DFT results

C4H8N2O2Se in P-1, No. 2 (+3% uniaxial strain along [010], other dimensions held) was studied in DSH, where its calculated minimum direct band gap equals 5.261 eV.
the iron selenide FeSe2 in C2/m, No. 12 was studied in DFT (PBEsol) (remark: doubtful: the gap is so narrow that the bands may be crossed or inverted), where its calculated minimum direct band gap equals 0.254 eV.
Within HSE06 hybrid DFT, CsB3S5 in P1, No. 1 is found to have a calculated minimum direct band gap of 3.578 eV.
ordered AsSbSe1.5Te1.5 in P2/m, No. 10 was studied in r2SCAN50, where its calculated minimum direct band gap equals 1.835 eV.
MgCdS2 in P3m1 (on the lattice of MgZnS2) was studied in GW (G0W0 from HSE06), where its calculated minimum direct band gap equals 4.094 eV.
Within AM05, the sodium silver iodide NaAgI6 in P-1, No. 2 (-0.75% biaxial strain in the (001) plane) (remark: doubtful: it relaxed to a cell whose proportions differ from the given one's by over 8%) is found to have a calculated minimum direct band gap of 0.353 eV.
YCdAsO in P4/nmm was studied in DSH, where its calculated minimum direct band gap equals 1.683 eV.
Within DD-RSH-CAM, ScZrTaO6 in P42nm (at 5 GPa) is found to have a calculated minimum direct band gap of 6.065 eV.